First-principles data

We ran PBEsol on orthorhombic ZnCd3SeTe3 (Pmm2, orthorhombic) and found that its conduction-band effective mass is 0.06 m_e.